Calculated properties

Task: estimate the DFT-PBEsol result for a sheet of Pt3SSe5 (remark: doubtful).
Answer: electron affinity 4.46 eV